trigonal LiCoIrSi in #156 ((3+3) SL) was studied in r²SCAN+rVV10, where its calculated band gap equals 0.00 eV.